Calculated properties

- Al6 Nb1 Ti1 (P4/mmm): SCAN (remark: doubtful: it includes the strain energy of another functional's geometry) mixing energy relative to TiAl3 and NbAl3 in the Pm-3m structure -0.318 meV/atom